SrAu<sub>3</sub>Al<sub>4</sub> (P4/mmm, no. 123) by Eliashberg theory (on r2SCAN's linear response, with PBEsol's spin-orbit correction) => Sommerfeld coefficient γ in r2SCAN, with any correction for spin-orbit coupling 9.70 mJ/(mol K²), superconducting temperature by anisotropic Eliashberg theory in r2SCAN, with any correction for spin-orbit coupling 0.1 K, electron-phonon coupling λ 0.38, superconducting temperature by isotropic Eliashberg theory 0.1 K, London penetration depth without defects in r2SCAN, with any correction for spin-orbit coupling 42 nm, coherence length without defects in r2SCAN, with any correction for spin-orbit coupling 5888 nm
Nd3Mg4In4 (Immm) by r2SCAN with the coupling to phonons => Sommerfeld coefficient γ in r2SCAN, with any correction for spin-orbit coupling 9.05 mJ/(mol K²)
Ti<sub>2</sub>Mo<sub>2</sub>C<sub>3</sub> (C2/m, no. 12) by r2SCAN with the coupling to phonons => Sommerfeld coefficient γ in r2SCAN, with any correction for spin-orbit coupling 7.61 mJ/(mol K²)
SrPd<sub>2</sub>Ag<sub>3</sub> (P6/mmm, no. 191) by r2SCAN with the coupling to phonons => Sommerfeld coefficient γ in r2SCAN, with any correction for spin-orbit coupling 4.73 mJ/(mol K²)
NiPd2Te2 (Ibam) by Eliashberg theory (on r2SCAN's linear response, with PBEsol's spin-orbit correction) => Sommerfeld coefficient γ in r2SCAN, with any correction for spin-orbit coupling 7.74 mJ/(mol K²), superconducting temperature by anisotropic Eliashberg theory in r2SCAN, with any correction for spin-orbit coupling 0.2 K, electron-phonon coupling λ 0.403, superconducting temperature by isotropic Eliashberg theory in r2SCAN, with any correction for spin-orbit coupling 0.2 K, London penetration depth without defects in r2SCAN, with any correction for spin-orbit coupling 69 nm, coherence length without defects in r2SCAN, with any correction for spin-orbit coupling 2230 nm
Y2SCl2 (R-3m) by r2SCAN with the coupling to phonons => Sommerfeld coefficient γ in r2SCAN, with any correction for spin-orbit coupling 6.90 mJ/(mol K²)
TbPdCu4 (P-6m2), spin-orbit: if heavy by r2SCAN with the coupling to phonons => Sommerfeld coefficient γ in r2SCAN, with any correction for spin-orbit coupling 9.30 mJ/(mol K²)
Sc<sub>2</sub>ZrCo (Pnma, no. 62) by r2SCAN with the coupling to phonons => Sommerfeld coefficient γ in r2SCAN, with any correction for spin-orbit coupling 15.27 mJ/(mol K²)
Mg<sub>3</sub>Ir<sub>2</sub>P<sub>2</sub> (Cmcm, no. 63) by Eliashberg theory (on r2SCAN's linear response, with PBEsol's spin-orbit correction) => Sommerfeld coefficient γ in r2SCAN, with any correction for spin-orbit coupling 4.98 mJ/(mol K²), superconducting temperature by anisotropic Eliashberg theory in r2SCAN, with any correction for spin-orbit coupling 0.0 K, electron-phonon coupling λ 0.35, superconducting temperature by isotropic Eliashberg theory in r2SCAN, with any correction for spin-orbit coupling 0.0 K, product of λ and the phonons' mean square energy in r2SCAN, with any correction for spin-orbit coupling 173 meV², logarithmic mean energy of the phonons that couple 14.3 meV
Na2Ba3Pd (Cmmm) by r2SCAN with the coupling to phonons => Sommerfeld coefficient γ in r2SCAN, with any correction for spin-orbit coupling 11.45 mJ/(mol K²)
NbMoGaC (P-3m1, no. 164) by r2SCAN with the coupling to phonons => Sommerfeld coefficient γ in r2SCAN, with any correction for spin-orbit coupling 8.01 mJ/(mol K²)
Pd2CuBe (P4/mmm) by r2SCAN with the coupling to phonons => Sommerfeld coefficient γ in r2SCAN, with any correction for spin-orbit coupling 2.33 mJ/(mol K²)